First-principles data

With WC, we obtain for Y4CoNi2Ga (Pmm2) (remark: doubtful: it includes the strain energy of another functional's geometry) an energy of formation of -0.40 eV/atom.

Calculations on Hf4TaMo3Ge4 (Pm) with BEEF-vdW yield an energy of formation of -0.54 eV/atom.

Calculations on AuGaSe2 (I-42m) with r²SCAN-L (remark: doubtful: it includes the strain energy of another functional's geometry) yield an energy of formation of -0.39 eV/atom.

Calculations on Sc2SbSe (Pnma) with PET-OMat-S (machine-learned potential) yield an energy of formation of -1.29 eV/atom.

Calculations on Zr4AsSe3S2 (C2/m) with r²SCAN+D3(BJ)-ATM (remark: doubtful: it includes the strain energy of another functional's geometry) yield an energy of formation of -1.62 eV/atom.

Calculations on Pb2CdSTe2 (P-3m1) with MS1 (remark: doubtful: it includes the strain energy of another functional's geometry) yield an energy of formation of -0.36 eV/atom.

Calculations on YTi3O6 (R3) with hybrid DFT (HSE06) yield an energy of formation of -3.09 eV/atom.

Calculations on Pb8Te (I4/mmm) with optPBE-vdW (remark: doubtful: it includes the strain energy of another functional's geometry) yield an energy of formation of -0.01 eV/atom.

With PET-OMAD-S (machine-learned potential), we obtain for Ba2CaB2Se5S (P1) an energy of formation of -1.18 eV/atom.

With DFT (r2SCAN), we obtain for Ca8Ga2Si (C2/m) an energy of formation of -0.33 eV/atom.

Calculations on Mo4Co3 (P6/mmm) with DFT (PBEsol) yield an energy of formation of -0.02 eV/atom.

With PET-OMat-S (machine-learned potential), we obtain for Zr4Co (Ibam) an energy of formation of -0.11 eV/atom.

With DFT (r2SCAN), we obtain for InAl4As3Sb2 (C2) an energy of formation of -0.43 eV/atom.

Calculations on CsRhSe2 (P-3m1) with rev-vdW-DF2 (remark: doubtful: it includes the strain energy of another functional's geometry) yield an energy of formation of -0.69 eV/atom.

Calculations on SnGe6Se3S2Te2 (Imm2) with DFT (r2SCAN) yield an energy of formation of -0.13 eV/atom.

Calculations on CdHg4SeSTe3 (Pm) with DFT (r2SCAN) yield an energy of formation of -0.25 eV/atom.

With MS2, we obtain for Mg12Zn2InGa3 (P-6) (remark: doubtful: it includes the strain energy of another functional's geometry) an energy of formation of -0.10 eV/atom.

With vdW-DF-cx, we obtain for tolovkite (IrSbS) (P213) (remark: doubtful: it includes the strain energy of another functional's geometry) an energy of formation of -0.56 eV/atom.

Calculations on Hf2NbPd15Si3 (Cmmm) with hybrid DFT (HSE06) (remark: doubtful: it includes the strain energy of another functional's geometry) yield an energy of formation of -0.86 eV/atom.

With DFT (LDA), we obtain for ZnCd5Se3S3 (Pm) (remark: doubtful: it includes the strain energy of another functional's geometry) an energy of formation of -0.63 eV/atom.

Calculations on LaCu2GaGe (P4/nmm) with r²SCAN+SOC (remark: doubtful: it includes the strain energy of another functional's geometry) yield an energy of formation of -0.57 eV/atom.

With r²SCAN+rVV10, we obtain for RhNi4Cu4 (I4/mmm) an energy of formation of 0.07 eV/atom.

Calculations on Ag2RhCl6 (R-3) with HSE06+D3(BJ) (remark: doubtful: it includes the strain energy of another functional's geometry) yield an energy of formation of -0.61 eV/atom.

Calculations on TaIrCu3Ni (R3m) with MS-PBEl yield an energy of formation of -0.16 eV/atom.

Calculations on MgLa4Cu (P4/mmm) with hybrid DFT (HSE06) yield an energy of formation of -0.08 eV/atom.

Calculations on PtPdSe4 (C2/m) with SevenNet-l3i5 (machine-learned potential) (remark: doubtful: it includes the strain energy of another functional's geometry) yield an energy of formation of -0.32 eV/atom.

With N12, we obtain for HfTi2Si2 (P4/mbm) (remark: doubtful: it includes the strain energy of another functional's geometry) an energy of formation of -0.99 eV/atom.

With MACE-MPA-0 (machine-learned potential), we obtain for Ni2Cu3Al3 (P-62m) an energy of formation of -0.33 eV/atom.

Calculations on ScBiSe (P4/nmm) with TM (remark: doubtful: it includes the strain energy of another functional's geometry) yield an energy of formation of -1.08 eV/atom.

Calculations on Cu4Cd2SiGeSe4Te4 (P1) with DFT (PBEsol) yield an energy of formation of -0.21 eV/atom.

With WC, we obtain for MgCd2Se2Te (P3m1) (remark: doubtful: it includes the strain energy of another functional's geometry) an energy of formation of -0.70 eV/atom.

With DFT (PBEsol), we obtain for MoRu2Si (P4/mmm) an energy of formation of -0.40 eV/atom.